Computed values

Ba2ZrTiO6 (Fm-3m) / PBE (remark: doubtful: it includes the strain energy of another functional's geometry) / relative energy E_rel (reference: P4mm structure) 3.77 meV per atom
Sr2PbTiO6 (I4/m) / rSCAN (remark: doubtful: it includes the strain energy of another functional's geometry) / relative energy E_rel (reference: P4mm structure) -54.90 meV per atom
rhombohedral barium titanate (R3m) / MACE-MPA-0+D3(BJ) (machine-learned potential) / relative energy E_rel (reference: P4mm structure) -2.35 meV per atom